{"compound": "TiSiO4", "space_group": "P2", "system": "-1.5% biaxial strain in the (100) plane", "method": "PBEsol+U", "remark": "doubtful", "m_h* (harmonic average over directions) [mₑ]": 2.323}
{"compound": "rhombohedral Mg2TiGeO6", "space_group": "No. 146", "method": "LAK", "m_h* (harmonic average over directions) [mₑ]": 1.681}